Calculated properties

When triclinic Sc2MgSiO6 in P-1 (NM calculation) is calculated with r2SCAN+U, the formation energy is -3.44 eV/atom. When hexagonal Cu2Ru5Hf in P-6m2 is calculated with r2SCAN meta-GGA, the density is 12.01 g/cm³, the energy above competing phases is 222 meV/atom, the cohesive energy is 5.70 eV/atom and the states at Fermi level is 0.83 per eV per atom. We ran r2SCAN+U+rVV10 on monoclinic Ni3NaO6 in C2/m (remark: the magnetic order is undecided) and found that its largest atomic moment is 0.92 μB, its magnetisation is 0.10 T and its lead of parallel spins over the best other order is -0.1 meV per magnetic atom. We ran r2SCAN meta-GGA on rhombohedral WGd6O12 in R-3 and found that its volume is 14.1 Å³/atom. We ran r2SCAN meta-GGA on monoclinic Mo2YLaN6 in Pc and found that its net magnetic moment is 0.00 μB/atom. When orthorhombic V2PdMgO6 in Amm2 is calculated with r2SCAN+U (remark: the magnetic order is undecided), the largest atomic moment is 0.74 μB, the magnetisation is 0.16 T and the lead of parallel spins over the best other order is 0.0 meV per magnetic atom. We ran PET-MAD, harmonic, on a structure that the potential relaxed and DFT didn't on monoclinic RuSnPd2Te6 in P2/m and found that its lowest optical phonon at Γ (negative if imaginary) by a learned potential is 19 cm⁻¹, its highest phonon at Γ without the LO shift by a learned potential is 220 cm⁻¹, its lowest phonon among the waves that double the cell (negative if imaginary) by a learned potential is 8 cm⁻¹, its most imaginary phonon (negative, or 0 if there is none) by a learned potential is 0 cm⁻¹, its top of the phonon spectrum by a learned potential is 222 cm⁻¹ and its mean phonon frequency by a learned potential is 123 cm⁻¹. When tetragonal NbScO4 in I41md is calculated with r2SCAN meta-GGA, the net magnetic moment is 0.00 μB/atom. We ran r2SCAN meta-GGA on orthorhombic In2SrBaSe5 in Cmcm and found that its density is 4.75 g/cm³, its energy above competing phases is 126 meV/atom and its cohesive energy is 3.75 eV/atom. When Sr2CrOsO6 in P4/mcc (transition: Néel) is calculated with r2SCAN+U fit to orders, the mean-field Néel temperature by the fit to orders is 911 K, the Curie-Weiss temperature by the fit to orders is -1243 K, the magnon bandwidth by the fit to orders is 173 meV and the magnon speed by the fit to orders is 57.0 km/s. When Y2Zr5O13 in P1 is calculated with diffusion Monte Carlo on cohesion (with LDA's fixed nodes, against r2SCAN), the correction by diffusion Monte Carlo to the cohesive energy is 0.10 eV per atom. When monoclinic ArSe2 in C2/c is calculated with r2SCAN+rVV10, the volume is 33.6 Å³/atom. When monoclinic VMg2O3 in Cm is calculated with r2SCAN+U, the net magnetic moment is 0.00 μB/atom. We ran r2SCAN+U on tetragonal HgCuO2 in P41212 and found that its largest altermagnetic splitting is 0.21 eV, its mean altermagnetic splitting is 0.040 eV and its lead of the best altermagnetic order over the best other is 22.5 meV per magnetic atom. We ran r2SCAN+rVV10 on Sn3SbAs in C2/c and found that its net magnetic moment is 0.00 μB/atom. When orthorhombic ZnTc2Si3 in Amm2 is calculated with a learned potential, quasi-harmonic to first order, on a structure that the potential relaxed and DFT didn't, the mean linear thermal expansion at 300 K by a learned potential is 7.3 10⁻⁶/K, the mean linear thermal expansion from 300 to 1000 K by a learned potential is 8.1 10⁻⁶/K, the mean Grüneisen parameter at 300 K by a learned potential is 1.71, the thermal pressure coefficient at 300 K by a learned potential is 4.72 MPa/K, the thermal expansion along a at 300 K by a learned potential is 6.4 10⁻⁶/K and the thermal expansion along b at 300 K by a learned potential is 6.7 10⁻⁶/K. We ran r2SCAN meta-GGA on orthorhombic AlCo4Ce in Cmmm (element: H) and found that its mean binding energy of H in the voids is 0.32 eV, its swelling on filling with H is 1.8 %, its H atoms taken up per formula unit is 2, its energy above rivals once filled with H is 181 meV per atom and its volume that each H atom adds is 0.8 Å³. When cubic Rh8Mn7P in Pm-3m (double counting: fixed, kelvin: 600) is calculated with r2SCAN+DMFT at 600 K with a fixed double counting, paramagnetic, the paramagnet's gap by DMFT is 0.0 eV, the paramagnet's largest lasting local moment along one axis by DMFT is 3.91 μB and the largest instantaneous local moment along one axis by DMFT is 4.02 μB. We ran PBEsol+DMFT at 600 K with a fixed double counting, paramagnetic on L21 Co2ScGe (double counting: fixed, bands: pbesol, kelvin: 600) and found that its paramagnet's gap by DMFT is 0.0 eV, its mass enhancement by DMFT is 1.91, its electronic heat capacity coefficient γ by DMFT, per formula unit is 34.8 mJ/(mol K²), its paramagnet's largest lasting local moment along one axis by DMFT is 0.45 μB and its largest instantaneous local moment along one axis by DMFT is 1.43 μB. We ran r2SCAN meta-GGA on rhombohedral WFe2O6 in R3m and found that its largest atomic moment is 3.69 μB, its magnetisation is 0.00 T and its lead of parallel spins over the best other order is -277 meV per magnetic atom. When orthorhombic TiGa2MgO6 in Pna21 is calculated with r2SCAN meta-GGA, the density is 4.94 g/cm³, the energy above competing phases is 33 meV/atom and the cohesive energy is 5.55 eV/atom. We ran r2SCAN+rVV10 on rhombohedral Sc3BiTe6 in R3m and found that its net magnetic moment is 0.00 μB/atom. We ran r2SCAN+rVV10 on tetragonal ordered ZnTe0.5S0.5 in P41212 and found that its density is 4.92 g/cm³, its energy above competing phases is 95 meV/atom and its cohesive energy is 2.90 eV/atom. When trigonal Zn5Fe7Ti6 in P-3m1 is calculated with r2SCAN meta-GGA, the shear modulus is 79 GPa and the Young's modulus is 197 GPa.